Formula; Space group; Case; Functional; Remark; Fermi-level DOS per atom [states/(eV atom)]; ΔE per atom with respect to the ideal crystal [eV per atom]
MoSi2; I4/mmm; antisite disorder, long-range order parameter 0.90, where 1 is ordered and 0 random, begun with parallel moments; r²SCAN on PBEsol geometries; "this functional tends to overestimate metals' moments; relaxed without spin"; 0.21; 0.167